Calculated properties

Y₃Ga₅(110) slab [Pnma], outermost layer half a plane of Ga, subsurface Y, Y, YGa, Ga, Ga, 2 Ga, Ga, Ga, YGa, Y, Y, 2 Ga and Y
functional: DFT (r2SCAN)
surface energy: 1.27 J m⁻²

ErSF [P4/nmm], (001) surface, ending in S over Er
functional: DFT (r2SCAN)
surface energy: 0.51 J m⁻²

pseudobrookite magnesium dititanate(001) slab, outermost layer half a plane of MgO, subsurface O
functional: DFT (r2SCAN)
surface energy: 1.07 J m⁻²

AgAuCl4 [C2/c], (112) surface, ending in Cl over Cl
functional: r²SCAN+rVV10
surface energy: 0.26 J m⁻²

Pr4NS3Cl3 [P63mc], (10-10) surface, ending in S over 2 Cl
functional: DFT (r2SCAN)
surface energy: 0.34 J m⁻²

Ti₂NiIr(111) slab [Fm3̄m], outermost layer half a plane of Ni, subsurface Ti
functional: DFT (r2SCAN)
surface energy: 1.89 J m⁻²

CuTi₂O₂(PO₄)₂(001) slab [P2₁/c], outermost layer Ti, subsurface O
functional: DFT (r2SCAN)
surface energy: 1.38 J m⁻²

TaW(001) slab [P4/nmm], outermost layer Ta, subsurface W
functional: DFT (r2SCAN)
surface energy: 3.45 J m⁻²

InGaAs2 [I-42d], (110) surface, ending in As over InGa
functional: r²SCAN+rVV10
surface energy: 0.76 J m⁻²

Sc₂Ti₂N₃(311̄) slab [C2/m], outermost layer Ti, subsurface Sc₂N₃
functional: DFT (r2SCAN)
surface energy: 1.53 J m⁻²

MgVO₃(010) slab [Cmcm], outermost layer O, subsurface MgV
functional: DFT (r2SCAN)
surface energy: 0.88 J m⁻²

BaTi2As2O [P4/mmm], (001) surface, ending in half a plane of Ba over As
functional: DFT (r2SCAN)
surface energy: 0.62 J m⁻²

ZrCrSi(101) slab [Pnma], outermost layer ZrSi, subsurface Zr
functional: DFT (r2SCAN)
surface energy: 2.12 J m⁻²

NiSc7Cl12 [R-3], (10-10) surface, ending in Cl over Cl, Cl, half a plane of Sc, ScCl, Cl, ScCl and NiSc
functional: DFT (r2SCAN)
surface energy: 0.24 J m⁻²

Zn₃BeTe₄(001) slab [I4̄2m], outermost layer half a plane of Zn, subsurface 2 Te
functional: r²SCAN+rVV10
surface energy: 0.65 J m⁻²

SrRu₂As₂(001) slab [I4/mmm], outermost layer half a plane of Sr, subsurface As
functional: DFT (r2SCAN)
surface energy: 0.73 J m⁻²

AuGa2 [Fm-3m], (111) surface, ending in Ga over Au
functional: DFT (r2SCAN)
surface energy: 0.75 J m⁻²

AlB2-type BaGa₂(0001) slab [P6/mmm], outermost layer half a plane of Ba, subsurface 2 Ga
functional: DFT (r2SCAN)
surface energy: 0.85 J m⁻²

C₈H₈Br₂CoN₂S₂(111̄) slab [C2/c], outermost layer H, subsurface H and C
functional: r²SCAN+rVV10
surface energy: 0.12 J m⁻²

CoPt(100) slab [Pmma], outermost layer CoPt, subsurface CoPt
functional: DFT (r2SCAN)
surface energy: 1.86 J m⁻²

Zr5Sn3Si [P63/mcm], (10-11) surface, ending in half a plane of Zr2Si over Sn
functional: DFT (r2SCAN)
surface energy: 1.73 J m⁻²

ScFeB4 [Pbam], (211) surface, ending in ScFeB4 over ScFeB4
functional: DFT (r2SCAN)
surface energy: 2.57 J m⁻²

Sr₂GeSe₂S₂(010) slab [Ama2], outermost layer S, subsurface 2 Se, Ge, Sr, S and 2 Sr
functional: r²SCAN+rVV10
surface energy: 0.86 J m⁻²

AgMoO₂(PO₄) [P2₁/c], (010)-oriented surface, outermost layer Ag, subsurface O and AgO
functional: DFT (r2SCAN)
surface energy: 0.43 J m⁻²